Simulation summary

With hybrid DFT (HSE06), we obtain for the complex formed by substitutional nitrogen and substitutional phosphorus in α-Ge (at the experimental lattice parameters, charge state 0, C_3v symmetry) an average N–Ge bond length (3 bonds of the defect N, 64-site supercell, single k-point) of 1.934 angstrom and an average P–Ge bond length (3 bonds of the defect P, 64-site supercell, single k-point) of 2.360 angstrom.